Simulation summary

We ran PBEsol on Ni23P6 (Fm-3m) and found that its calculated band gap is 0.00 eV.

We ran r2SCAN on NbSiO4 (C2) and found that its calculated least direct gap is 0.58 eV.

We ran r2SCAN+rVV10 on TiMo2Te4 (C2/m) and found that its calculated band gap is 0.00 eV.

When Fe2SiO3Se (Ima2) is calculated with r2SCAN+rVV10, the volume is 16.3 Å³/atom.

When the BeCo2 (101) surface (I4/mcm) is calculated with PBEsol, the surface energy is 2.99 J/m2.

We ran r2SCAN on Co2GeB (P-6m2) and found that its magnetic moment is 0.00 μB/atom.

When Fe4ThLaGe3Si (Amm2) is calculated with r2SCAN, the formation energy is -0.46 eV/atom.

We ran r2SCAN+rVV10 on CrAlCoBSe6 (P-31m) and found that its magnetic moment is 0.21 μB/atom.